Computed values

r2SCAN gives a neutral Hf vacancy defect (site 2 of 2) in Hf2WIrO8 [Cmm2, orthorhombic] (supercell size: 24 atoms, reference: pure elements) (remark: doubtful) a formation energy E_f of 8.09 eV.